Computed values

When cubic W [Im-3m, no. 229] (tensile axis ∥ [210], all other σij = 0) is calculated with r²SCAN (remark: this method missed its lab check), the ideal tensile strength σ_ideal at the first Cauchy stress maximum is 32.4 GPa and the ideal strength normalized by Young's modulus is 0.075.
We ran r2SCAN+rVV10 on C2H6 on clean Ir(111) (0.98 intact molecules per nm²) and found that its E_def,surf is 0.00 eV, its ΔE_def of the adsorbate is 0.01 eV, its adsorbate-surface interaction energy relative to the deformed fragments is -0.36 eV and its nonlocal dispersion component of E_ads is -0.25 eV.
When one O atom captured by the Al monovacancy in cubic AlIr [Pm-3m, no. 221] (O coordination: 4 Al + 1 Ir, one Ir shifted from Ir site to Al site, includes vacancy creation, reference states: gaseous O2 for O, pure element for removed Al) is calculated with PBEsol on rescaled r2SCAN geometries (remark: not checked against measurements; the real crystal is probably full of vacancies, unlike this ideal one), the solution energy without ZPE correction is 1.65 eV and the energy of dissolution (r2SCAN ZPVE included) is 1.67 eV.
We ran transition-state theory on HSE06-D3(BJ)//r2SCAN+rVV10 with a ωB97M-V cluster correction on the etch step (*O)SiF3 + NH3(g) → *OH + SiF3(NH2)(g) (NH3 breaking the last Si-O back bond; once the site has reacted with 1 HF) on α-quartz SiO2(0001) slab at a geminal hydroxyl coverage of 9.7 OH/nm² (simulation box with 1.44 nm² in-plane area) (remark: r2SCAN+rVV10 missed its lab check on barriers; a higher saddle may lie on the way; the products lie above the transition state) and found that its log10 of the forward rate per vacant site (s⁻¹) from the gas at a reactant partial pressure of 1 Torr and 250 °C is -4.7, its log10 of the forward rate per vacant site (s⁻¹) from the gas at a reactant partial pressure of 1 Torr and 600 °C is -1.9, its log10 of the forward rate constant (s⁻¹) at 25 °C, starting from the adsorbed reactant is -11.2, its log10 of the forward rate constant (s⁻¹) at 250 °C, starting from the adsorbed reactant is -1.2 and its log10 of the forward rate constant (s⁻¹) at 600 °C, starting from the adsorbed reactant is 4.1.